| formula | space group | case | functional | result |
|---|---|---|---|---|
| Nb3Ru4Cu | I4/mmm | - | HSE06 hybrid DFT | lowest Γ-point phonon frequency excluding acoustic modes (imaginary reported as negative) 107.5 cm^-1 |
| CsNa2Bi | Pmmn | -0.5% axial strain in the [010] direction | HSE06 hybrid DFT | lowest Γ-point phonon frequency excluding acoustic modes (imaginary reported as negative) 36.86 cm^-1 |
| Zn2SnSiAs4 | I-42m | at 0.5 GPa | DFT (PBEsol) | lowest Γ-point phonon frequency excluding acoustic modes (imaginary reported as negative) 62.63 cm^-1 |
| Mg3HgTe4 | P-43m | 2 GPa | HSE06 hybrid DFT | lowest Γ-point phonon frequency excluding acoustic modes (imaginary reported as negative) 29.93 cm^-1 |
| MgCN2 | I-42d | - | DFT (PBEsol) | lowest Γ-point phonon frequency excluding acoustic modes (imaginary reported as negative) 78.31 cm^-1; ε_∞ (isotropic average) 2.883; n_∞ (orientational average) 1.698; n_e − n_o 0.341 |
| Cs2SnCl2I2 | I4/mmm | -0.8% biaxial strain in the (100) plane | DFT-LDA | lowest Γ-point phonon frequency excluding acoustic modes (imaginary reported as negative) 26.54 cm^-1 |
| Cs2NaFeCl6 double perovskite | Fm-3m | - | HSE06 hybrid DFT | lowest Γ-point phonon frequency excluding acoustic modes (imaginary reported as negative) 48.57 cm^-1 |
| BaSr7Pb16 | Pm | - | PET-OMat-S (machine-learned potential) | lowest Γ-point phonon frequency excluding acoustic modes (imaginary reported as negative) 17.05 cm^-1 |
| Ir | R-3m | - | r2SCAN meta-GGA | lowest Γ-point phonon frequency excluding acoustic modes (imaginary reported as negative) 100.7 cm^-1 |
| Au5Sn | R32 | +0.75% uniaxial strain along [0001] | CHGNet 0.3.0 (machine-learned potential) | lowest Γ-point phonon frequency excluding acoustic modes (imaginary reported as negative) -27.36 cm^-1 |
| Hg3ZnSeTe3 | R3m | - | DFT (PBEsol) | lowest Γ-point phonon frequency excluding acoustic modes (imaginary reported as negative) 18.76 cm^-1 |
| SrIn2O4 | Pnma | under biaxial strain of +1.6% in the (001) plane, other dimensions fixed | r2SCAN meta-GGA | lowest Γ-point phonon frequency excluding acoustic modes (imaginary reported as negative) 65.24 cm^-1; ε_∞ (isotropic average) 4.246; n_∞ (orientational average) 2.061 |
| Al8P3As4Sb | Pm | - | r2SCAN meta-GGA | lowest Γ-point phonon frequency excluding acoustic modes (imaginary reported as negative) 57.71 cm^-1 |
| BaZn2GaSi | I4mm | - | DFT (PBEsol) | lowest Γ-point phonon frequency excluding acoustic modes (imaginary reported as negative) 76.28 cm^-1 |
| MgCd4S5 | R3m | biaxially strained by -1.2% in the (11-20) plane | r2SCAN meta-GGA | lowest Γ-point phonon frequency excluding acoustic modes (imaginary reported as negative) 29.23 cm^-1 |
| HfSe | I4_1md | - | vdW-DF3-opt1 | lowest Γ-point phonon frequency excluding acoustic modes (imaginary reported as negative) 106.5 cm^-1 |
| KInCl3 | R3 | +1% biaxial strain in the (0001) plane | r2SCAN meta-GGA | lowest Γ-point phonon frequency excluding acoustic modes (imaginary reported as negative) 49.85 cm^-1; ε_∞ (isotropic average) 3.109; n_∞ (orientational average) 1.763 |
| BaO | P6_3mc | - | rVV10 | lowest Γ-point phonon frequency excluding acoustic modes (imaginary reported as negative) 42.05 cm^-1 |
| CsIrS2 | P6_3/mmc | - | r2SCAN meta-GGA | lowest Γ-point phonon frequency excluding acoustic modes (imaginary reported as negative) 38.77 cm^-1; ε_∞ (isotropic average) 8.208; n_∞ (orientational average) 2.865 |
| NaZnCl3 | R-3 | - | MACE-MPA-0 (machine-learned potential) | lowest Γ-point phonon frequency excluding acoustic modes (imaginary reported as negative) 53.32 cm^-1 |
| Ba2ScRuO6 | R-3m | on the lattice of Ba2LaRuO6 | r2SCAN meta-GGA | lowest Γ-point phonon frequency excluding acoustic modes (imaginary reported as negative) -185.4 cm^-1 |
| A15 V3Si | Pm-3n | - | HSE06 hybrid DFT | lowest Γ-point phonon frequency excluding acoustic modes (imaginary reported as negative) -373.9 cm^-1 |
| Cu2HgSnSe2Te2 | Fmm2 | - | PET-OMAD-S (machine-learned potential) | lowest Γ-point phonon frequency excluding acoustic modes (imaginary reported as negative) 32.02 cm^-1; directionally averaged lattice thermal conductivity κ_L at 300 K 1.638 W m⁻¹ K⁻¹; orientation-averaged phonon thermal conductivity at 300 K for isotopically pure material 1.647 W m⁻¹ K⁻¹ |
| Ge2NiCl6 | P-3 | - | r2SCAN+rVV10 | lowest Γ-point phonon frequency excluding acoustic modes (imaginary reported as negative) 65.33 cm^-1 |